{"compound": "Ge3S2Se", "space_group": "P-3m1", "method": "PBEsol", "average volume per atom [Å³/atom]": 19.8}